DFT (LDA) gives monoclinic ordered V5In0.5Ga0.5 in C2/m, No. 12 (remark: doubtful: it includes the strain energy of another functional's geometry) a mixing enthalpy with respect to Cmmm V5In and Cmmm V5Ga of 10.18 meV/atom.